DFT results

[rev-vdW-DF2] Bi2Sb2C3H6Te5Cl2 [#1]: ΔHf = -0.28 eV/atom
[r2SCAN+U] LaCu2CmO4 [#166]: ΔHf = -2.49 eV/atom
[hybrid DFT (HSE06)] LuTiTaO6 [#14]: ΔHf = -3.30 eV/atom
[r2SCAN+rVV10] Mo16S31 [R3m]: ΔHf = -0.95 eV/atom
[DFT (r2SCAN)] Cs3KPd2C4 [Cm]: ΔHf = -0.04 eV/atom
[r2SCAN+rVV10] Li4Ir3F [#194]: ΔHf = -0.93 eV/atom
[DFT (r2SCAN)] Li4Al20O31 [#1]: ΔHf = -3.16 eV/atom
[DFT (r2SCAN)] K2LiSi4As5Te2 [#36]: ΔHf = -0.42 eV/atom